Simulation summary

Q: What does HSE06 hybrid DFT give for C14H18Cl2N2O2Pd (P21/c)?
A: The computed direct gap E_g^dir is 3.51 eV and the computed E_g (with SOC) is 3.27 eV.

Task: estimate the r2SCAN meta-GGA result for In3Mg2Y (Cmmm).
Answer: computed band gap E_g 0.0 eV

Q: What does r2SCAN meta-GGA give for Fe3Ge2NiZr3 (P-62m)?
A: The E_f is -0.5 eV/atom.

Task: estimate the r2SCAN meta-GGA result for Na4O5Se (P-1).
Answer: mean atomic volume 12 Å³ per atom